Calculated properties

B1 scandium arsenide
functional: PET-OMAD-S (machine-learned potential)
ΔHf: -1.42 eV per atom
measured: formation enthalpy -268 kJ/mol (298 K)

Y₂PF₃ in Cmmm, under an applied pressure of 2 GPa
functional: GLLB-SC
me*: 1.03 mₑ